Computed values

According to r2SCAN, Ni$_3$RhGa$_4$ in R3 has a density ρ of 9.07 g cm⁻³, a ΔE vs. competing phases of 40 meV per atom, an atomization energy per atom of 4.27 eV/atom and a total density of states (TDOS) at E$_F$ of 0.58 per eV per atom. According to r²SCAN+rVV10, Sc2TlP in R-3m has a shear modulus μ of 41 GPa and a Young's modulus of 105 GPa. At the r2SCAN level, RuRh$_7$ in Fm$\bar{3}$m shows a density ρ of 12.46 g cm⁻³, a ΔE vs. competing phases of 23 meV per atom, an atomization energy per atom of 5.53 eV/atom and a total density of states (TDOS) at E$_F$ of 1.26 per eV per atom. According to the Bethe-Salpeter equation for an X-ray absorption spectrum (on r²SCAN's bands), Sr$_3$Ge$_2$O$_7$ in I4/mmm (remark: at one of O's 3 sites) has a BSE-calculated cross-section σ at the first peak of the oxygen K-edge NEXAFS spectrum of 1.13 Mb. According to r2SCAN, TlCu$_2$Se$_3$ in C2/m (temperature: 300, grain: 20) has a κ$_{ph}$ ∥ c (300 K, BTE, r2SCAN) of 0.30 W/(m·K). According to r²SCAN+rVV10, BiTeSe in C2/m has a shear modulus μ of 14 GPa and a Young's modulus of 37 GPa. According to r2SCAN, TiNi$_2$B$_4$ in Immm has a volume of 8 Å³ per atom. According to perturbation theory (r²SCAN), SnGe$_2$O$_6$ in C2/c has an ε$_∞$ (AMSET input) of 3.3.